{"formula": "willemite-II Si3N4", "sg": "I-43d, cubic", "xc": "HSE06", "computed largest eigenvalue gap in the neighborhood of the Fermi level [eV]": 5.430, "computed occupied-unoccupied gap [eV]": 5.430, "measured": "Si3N4 (amorphous): band gap = 5.0 eV (approximate value)"}
{"formula": "In2GaTe2Se", "sg": "P3m1, trigonal", "case": "substitutional Ge impurity at the Ga site, 1 in 4", "xc": "r2SCAN", "substitution energy [eV]": 0.53}
{"formula": "BaZrO3", "sg": "P63/mmc, hexagonal", "case": "substitutional Cl impurity at the O site (6-fold site), 1 in 18", "xc": "PBEsol", "unit-cell edge length a [Å]": 6.007, "cell length c [Å]": 14.96, "⟨dNN⟩ (dopant site, 2-fold coordination) [Å]": 2.840, "change in average atomic volume [%]": 2.859}
{"formula": "quartz (SiO2)", "sg": "P3221, trigonal", "xc": "PBEsol", "computed bandgap [eV]": 5.92, "measured": "band gap = 9.0 eV (quartz, approximate)"}
{"formula": "Pb3Si5(11-20) slab", "sg": "R3m, rhombohedral", "case": "10.7 Å film", "xc": "MACE-MPA-0 (machine-learned potential)", "surface energy [J/m2]": 0.51}
{"formula": "ordered LiTa0.5Nb0.5O3", "sg": "R3, rhombohedral", "case": "substitutional W impurity at the Ta site, 1 in 4", "xc": "r2SCAN", "remark": "doubtful: it includes the strain energy of another functional's geometry", "substitution energy [eV]": 3.82}
{"formula": "ordered NiSi0.5Ge0.5(010) slab", "sg": "Pmc21, orthorhombic", "case": "17.0 Å film", "xc": "PBEsol", "mean NN distance [Å]": 2.284, "film thickness measured between the outermost atomic centers [Å]": 15.56, "minimum interatomic distance [Å]": 2.212}
{"formula": "NaOH", "case": "substitutional P impurity at the O site in a sheet, 25% P", "xc": "revTPSS", "total spin magnetic moment of the cell [μ_B]": 1, "highest spin magnetic moment among all atomic sites [μ_B]": 0.383}
{"formula": "Nb3Mn8Al", "sg": "P3m1, trigonal", "xc": "PBE", "heat of formation [eV/atom]": -0.22}
{"formula": "ordered Mg0.8Zn0.2O", "sg": "R-3m, rhombohedral", "case": "substitutional N impurity at the O site (site 3 of 3), 1 in 20", "xc": "PBE", "computed largest eigenvalue gap in the neighborhood of the Fermi level [eV]": 2.507, "computed occupied-unoccupied gap [eV]": 0.000}
{"formula": "NbWS4", "sg": "P-6m2, hexagonal", "case": "substitutional Sb impurity at the S site (next to 3 Nb), 6.25% Sb", "xc": "PBE+D3(BJ)", "electronic DOS in a window of about ±0.4 eV centered on the Fermi energy [states/eV per atom]": 0.334}
{"formula": "PdPtCl4", "sg": "Pc, monoclinic", "xc": "LDA", "computed bandgap [eV]": 0.85}
{"formula": "Ga2SeS", "sg": "P63mc", "xc": "PBE+D3(BJ)", "computed direct band gap [eV]": 1.165}
{"formula": "Ti2RuCu", "sg": "P4/mmm, tetragonal", "xc": "PBEsol", "heat of formation [eV/atom]": -0.39}
{"formula": "BaSrZrSnO6", "sg": "I-4, tetragonal", "xc": "MACE-MPA-0 (machine-learned potential)", "highest Gamma-point phonon wavenumber of the calculated cell [cm^-1]": 715.5, "ΔH_mix relative to Sr2ZrSnO6 (I4/m) and Ba2ZrSnO6 (I4/m) [meV/atom]": 9.380}
{"formula": "FeNiB2", "sg": "P21/m, monoclinic", "xc": "PBEsol", "heat of formation [eV/atom]": -0.42}